Computed values

r²SCAN+rVV10 run on amorphous hydrogenated silicon carbide (a-SiC:H) containing 42 at.% hydrogen (Si₄₀C₄₄H₆₀ model), reaction Si-H + CH3OH → Si-OCH3 + H2 of one molecule with one Si-H bond, at one 1.5 Å bond picked for a low transition state and for a low product, with the attacked Si bonded to 1 H and 3 C, and the leaving H to 1 Si, at the transition state (remark: the glass is a bond-switching model) finished: Bader charge on Si at the site of attack = 2.76 e, net atomic charge of the leaving H from Bader analysis = -0.54 e, Bader charge of the oxygen from the molecule = -1.26 e, partial charge (Bader) on the transferred H = 0.47 e